Computed values

compound & space group & system & method & remark & result & observed \\
\hline
Al3Sc & Pm-3m & L12 structure, under a constant hydrostatic pressure of 8 GPa & r²SCAN & - & length of lattice vector a 3.984 Å & Al3Sc (cubic, Pm-3m) at ambient pressure: a = 4.104 Å \\
O vacancy near the amorphous SiO$_2$/β-Ga$_2$O$_3$(-201) interface & - & within a-SiO$_2$, 5.7 Å beyond interface 1, first shell of 2 Si & HISS & one site in one model; not converged with the cell's size; the same calculation in HSE06 missed its lab check & (+2/0) charge-state transition level above the valence-band edge of β-Ga$_2$O$_3$ 2.48 eV & - \\
diffusion of H along the (11-24)[1-100] symmetric tilt GB in hcp Ru & - & - & r²SCAN & this method missed its lab check & H interstitial migration barrier along [1-100] 0.74 eV; H interstitial migration barrier along [22-4-3] 0.68 eV & - \\
wurtzite BeO & No. 186 & complex of H in an interstitial position and a Be vacancy, charge 0, C1 symmetry, local vibrational mode: the only one, mainly a stretch of O-H & r²SCAN & a nearby empty level may soften the modes too much; the neighbours' giving way would lower it by roughly 1% & anharmonic fundamental frequency in the independent-mode approximation 3142 cm^-1; ν$_{anh}$(0→2) 6040 cm^-1; anharmonic fundamental wavenumber with deuterium substituted for hydrogen 2333 cm^-1; anharmonic H/D frequency ratio 1.347; anharmonic frequency shift relative to the harmonic value -6.6 % & - \\
CuCl(110) & - & ligand transfer Cl* + Zn(C2H5)2 → C2H5* + ZnCl(C2H5), which hands C2H5 to a top Cu atom (originally bonded to 3 Cl), 1.60 nm² cell & transition-state theory on r2SCAN+rVV10 & this method missed its lab check on barriers; the products lie above the transition state; the saddle may be that of another motion; the whole slab distorted, so it may not be the real surface & common logarithm of the elementary-step rate constant in s⁻¹ at 150 °C, referenced to the adsorbed state 5.7; common logarithm of the elementary-step rate constant in s⁻¹ at 250 °C, referenced to the adsorbed state 7.1; common logarithm of the elementary-step rate constant in s⁻¹ at 350 °C, referenced to the adsorbed state 8.0 & - \\
cubic BAs & F-43m & Cu on B's site, net spin 2 μB at charge 0 and 1 μB at charge -1 & HSE06 + one-dimensional multiphonon theory & the spin is unsure; the carrier changes its orbital on the way; from an extrapolated curve; other routes probably dominate; such values missed their lab check badly, and real capture can be far faster & hole-capture cross section of the -1 charge state at 300 K, direct multiphonon process 2.6e-16 cm²; hole-capture cross section of the -1 charge state at 150 K, direct multiphonon process 2.9e-17 cm²; hole-capture cross section of the -1 charge state at 450 K, direct multiphonon process 1.1e-15 cm²; hole capture coefficient C$_p$ at 300 K by direct multiphonon capture, initial charge state -1 4.3e-09 cm³/s; E$_a$(σ$_p$) near 300 K, q = -1 before capture 0.09 eV & - \\
zinc-blende GaP & - & complex of an O atom occupying a P lattice site and a N atom occupying a P lattice site, charge -1, atom: N with 4 Ga at 2.01 to 2.08 Å, part of the defect & HSE06 ΔSCF on r2SCAN geometries & such values missed their lab check; one k-point can split like atoms by about 0.3 eV & N 1s binding energy minus that of nitrogen substituting for phosphorus in charge state 0 -0.57 eV & - \\
the reactant complex of the gas-phase protolysis MoO2Br2 + CH3C(O)OH → MoO2(CH3C(O)O)Br + HBr & - & singlet & PBE0-D3(BJ)//ωB97X-D3(BJ) & not checked against measurements & enthalpy at 298 K with respect to the infinitely separated reactants -38.1 kJ mol⁻¹ & - \\
elementary step SiF$_3$* → SiF$_2$* + F* at the Co/Si-terminated (110) surface of CoSi$_2$ & - & - & harmonic transition-state theory on optB88-vdW//rev-vdW-DF2 & the same calculation in rev-vdW-DF2 missed its lab check on barriers & log10 k$_f$(200 °C) in s⁻¹ 7.3; log10 k$_f$(300 °C) in s⁻¹ 8.3; log10 k$_f$(400 °C) in s⁻¹ 8.9; log10 of the backward rate constant in site⁻¹ s⁻¹ at 300 °C and unit coverages 11.6 & - \\
monoclinic HfO$_2$ & - & Li atom occupying a Hf lattice site, charge -1, C1 symmetry, local vibrational mode: the only one, mainly a stretch of O-O & PBEsol at r2SCAN's lattice & its lab check passed, but had no case like this; may lie within the host's longitudinal optical band & harmonic vibrational frequency 867 cm^-1 & - \\
Ta diffusion along the Σ5 (210)[001] symmetric tilt grain boundary in bcc Mo & - & - & RPBE & the same calculation in r2SCAN missed its lab check & relative stability of substitutional Ta (energy above the lowest-energy Ta state there) 0.00 eV; interstitial or interstitialcy Ta defect energy, with the most stable Ta state there as zero 1.92 eV & - \\
GaAl$_7$N$_8$ & No. 8 & B atom occupying a Ga lattice site, alloy with ordered site occupancies & HSE06 & - & most positive stable charge 1 e; lowest stable charge state q 0.00 e & - \\
extra Sn atom in hydrogenated amorphous silicon carbide (SiC:H) with 42% H & - & E$_F$ = E$_{CBM}$ − E$_g$/2 & PBEsol on r2SCAN geometries & not checked against measurements; the glass is a bond-switching model; no lower charge was tried & q of the most stable charge state 0.00 e & - \\
CH$_2$CHCH$_2$* → CH$_2$CHCH* + H* on Al/Cu-terminated θ-CuAl$_2$(101) & - & - & r2SCAN+rVV10//rev-vdW-DF2 & the same calculation in rev-vdW-DF2 missed its lab check; the surface itself rearranges & transition-state energy relative to the adsorbed reactant 1.16 eV & - \\
the aqueous cleavage of the Si-Ge bond of Si(OH)3-Ge(GeH3)3 (a cluster model of SiGe) by F⁻ & - & 3 further explicit waters, etchant at 1 mol/L, associative path & PBE0-D3(BJ)/SMD//B3LYP-D4 & this method missed its lab check & Gibbs free energy of association of the separated reactants into the reactant complex at 25 °C 10.6 kJ mol⁻¹; relative Gibbs energy of TS1 (Si-F formation, 25 °C, separated reactants taken as zero) 45.5 kJ mol⁻¹; Gibbs free energy at 25 °C of adduct intermediate Int1 referenced to the infinitely separated reactants 24.8 kJ mol⁻¹; Gibbs free energy change ΔG on going from the separated reactants to the second TS (Si–Ge scission) at 25 °C 23.8 kJ mol⁻¹; Gibbs free energy of the second intermediate (bond cleaved, new group on the central atom) relative to the separated reactants at 25 °C -14.8 kJ mol⁻¹; free energy of the third activated complex (H transfer) relative to the sum of the individual reactant free energies at 25 °C 10.7 kJ mol⁻¹ & - \\
Mo$_2$C & No. 60 & F at a vacancy trap on the C sublattice, F with 4 Mo and 2 C neighbors & r²SCAN & not checked against measurements & binding energy of interstitial fluorine to the vacancy excluding ZPE (positive for attraction) 0.72 eV; vacancy trapping energy of interstitial fluorine with zero-point correction (positive when trapping is favorable) 0.69 eV & - \\
Si diffusion along the Σ7 (321)[-111] symmetric tilt grain boundary in fcc Ir & - & - & RPBE & the same calculation in r2SCAN missed its lab check & migration energy of the Si–vacancy pair on Ir sites along [-111] 1.17 eV; migration energy of the Si–vacancy pair on Ir sites along [1-45] 1.29 eV; E$_m$(Si_i) along [-111], interstitial or interstitialcy 2.16 eV; E$_m$(Si_i) along [1-45], interstitial or interstitialcy 2.50 eV & - \\
Re atom dissolved interstitially in amorphous Ta$_4$N & - & initially placed in the largest voids and relaxed, averaged over sites & r²SCAN & this method missed its lab check; a learned potential made the glass; other atoms move most in some hops; single hops understate the barrier to diffusion & lowest single-hop migration barrier 2.15 eV; solution energy at the easiest hop's saddle against bulk Re 1.97 eV & - \\
substitutional Cl on the O site in amorphous Ga-Zn-O (Ga:Zn = 5:1) & - & site-averaged & HISS & a learned potential made the glass; not checked against measurements; the sites that gave a value needn't be typical & reaction energy for filling the oxygen vacancy with ½Cl$_2$ (charge state +2 → +1, Fermi level at the CBM, negative if favorable) -2.21 eV & - \\
4H-SiC & P63mc & Mg on Si's site next to Ti on Si's site, 4H polytype, charge -2, on the Si site with 4 C at 1.88 to 1.89 Å, atom: Ti with 4 C at 1.91 to 2.04 Å, part of the defect & r2SCAN ΔSCF & such values missed their lab check, which had only other elements & Ti 2p binding energy minus that of titanium substituting for silicon in charge state 0 -1.13 eV; Ti 2p initial-state CLS vs. Ti_Si (q = 0) -1.16 eV; core-hole screening contribution to the Ti 2p binding-energy shift with respect to substitutional Ti_Si with charge 0 0.03 eV & - \\
an adatom of Zr on free-standing monolayer ZrNCl (β) & - & - & r2SCAN+rVV10 & depends on the cell's size; the same atoms are lower as another defect; not checked against measurements & neutral defect formation energy (hcp zirconium reference) 2.90 eV & - \\
rutile GeO2 & P42/mnm & vacancy of Ge, net spin 2 μB at charge 0 and 1 μB at charge -1 & DD-r2SCAN & the same atoms are lower as another defect; such values missed their lab check & emission bandwidth at 0 K for electron capture by a center of charge 0 0.67 eV; emission FWHM at 0 K for hole capture in charge state -1 0.54 eV & - \\
a 6-atom Ir cluster on Si(111), with one CH3 on each top Si atom & - & lowest form found, unreacted with the surface & rev-vdW-DF2 & the same calculation in r2SCAN+rVV10 missed its lab check; may include a change of the surface itself; an atom lies within the surface; a much lower form counts as reacted only by a slightly stretched bond; includes the cost of raising sunken adatoms to the surface; a larger cell may hold a lower, longer shape; rests on an intact structure that is metastable against reacting with the surface & E_(N−1) + E$_1$ − E$_N$ (adsorbed clusters and isolated adatom) 0.13 eV & - \\
indium zinc oxide (amorphous, 1 In per 5 Zn) & - & O atom (bonded to 1 In and 3 Zn; 3.01 Å from the defect) at interstitial H (charge -1; as a hydroxyl; nearest metals Zn at 2.4 Å, Zn at 2.4 Å, Zn at 2.5 Å, Zn at 2.6 Å and Zn at 2.6 Å) & r²SCAN & such values missed their lab check; a learned potential made the glass; it may ionize in a larger cell; metals trap two of the electrons, and in HSE06 such forms are almost never as stable as charge +1; includes a lasting rearrangement of the glass & C_Q (e²qQ/h) of ¹⁷O -2.36 MHz; electric-field-gradient (EFG) asymmetry η 0.66 & - \\
B4 ZnO & - & complex of a N atom occupying an O lattice site and a Cu atom occupying a Zn lattice site, charge -1, spin 1/2, about C3v symmetry, nucleus: Zn with 1 N at 1.92 Å and 3 O at 2.01 to 2.03 Å, 3.09 Å from the atom with the most spin, mean of 3 alike & HSE06 & the isotropic part lacks core polarization & ⁶⁷Zn Fermi contact parameter a -5.46 MHz; ⁶⁷Zn anisotropic hyperfine constant b (A∥ = a + 2b) -0.79 MHz & - \\
Ge(111) with 1 ML on-top Cl (one per top Ge) and 1.6 O/nm² adsorbed & - & 1.25 nm² surface cell & r2SCAN+rVV10 & a rebuilt layer, which a real surface needn't reach; this method missed its lab check on level shifts & vacuum-level shift ΔE$_{vac}$ from the unmodified surface, with the slab-interior potential as reference 0.10 eV & - \\
IrAl & No. 221 & vacancy-assisted Sn migration, initial configuration Sn on Ir site plus V(Ir), ground-state pair has Sn shifted to the Al site & optB86b-vdW on r2SCAN geometries & the same calculation in r2SCAN missed its lab check; may not be converged with the cell's size & Q at fixed vacancy concentration 3.62 eV & - \\
non-crystalline In–Ga–Zn oxide with [In]:[Ga]:[Zn] = 3:1:1 & - & In atom (bonded to 6 O; to 5 O without the defect; 1.97 Å from the defect) at an O vacancy (charge +2; the missing O was bonded to 2 In and 2 Zn; nearest metals In at 2.0 Å, In at 2.2 Å, Zn at 2.6 Å, Zn at 2.9 Å and Zn at 3.1 Å) & LAK on r2SCAN geometries & such values missed their lab check, which had only other elements; a learned potential made the glass; includes a lasting rearrangement of the glass & ¹¹⁵In quadrupolar coupling constant C_Q 175 MHz & - \\
porous organosilica glass (SiCOH) with Me/Si = 2/3 (simulation cell: Si$_{27}$C$_{18}$O$_{45}$H$_{54}$) & - & reaction Si-O + CH3OH → Si-OCH3 + H-O of one molecule with one Si-O bond, in the product state for one 1.64 Å bond selected for its low-energy transition state, attacked Si coordinated to 3 O and 1 C, leaving O to 2 Si at 128° to that bond & r2SCAN+rVV10 & the glass is a bond-switching model & atoms-in-molecules (AIM) charge on the Si undergoing attack 3.14 e; net Bader charge on the departing O -1.50 e; partial charge (Bader) on the molecule's O -1.39 e; transferred-H Bader charge 0.67 e & - \\
clean Au(111) single-crystal surface & - & ordered monolayer of the phosphonic acid C2H7O3P (R-PO(OH)2 → RPO3H* + ½ H2, R = ethyl), surface density 4.58 molecules per nm², 1 in each cell & optB88-vdW on rev-vdW-DF2 geometries & not checked against measurements; noisy by about 0.05 eV; without the herringbone reconstruction & substrate work function before coating 5.46 eV & - \\
clean Ag(111) single-crystal surface & - & ordered monolayer of the phosphonic acid C4H11O3P (R-PO(OH)2 → RPO3* + H2, R = butyl), surface density 3.47 molecules per nm², 1 in each cell & optB88-vdW on rev-vdW-DF2 geometries & not checked against measurements; noisy by about 0.05 eV & substrate work function before coating 4.77 eV & - \\
alpha-Al$_2$O$_3$ & No. 167 & interstitial Al, spin magnetic moments of 1 and 0 μB in charge states +2 and +1, respectively & DD-r2SCAN & one charge is never the lowest (negative U); from an extrapolated curve; such barriers missed their lab check, and real ones can be far lower & classical barrier for electron capture at charge state +2 (configuration-coordinate diagram) 0.08 eV & - \\